{"formula": "c-boron nitride", "case": "shear strain of +2.4% between the [110] and [001] directions", "xc": "optB88-vdW", "calculated band gap E_g [eV]": 4.68, "expt.": "unstrained BN (cubic, F-43m): band gap = 6.0 eV"}